Calculated properties

Crystal; Symmetry; Case; Theory; Density of states within about 0.4 eV of the Fermi level [states/eV per atom]
trigonal Y3AsTe2; P-3m1; lanthanum atom occupying an yttrium lattice site (next to 3 As and 3 Te), 1-in-12 replacement; HSE; 0.420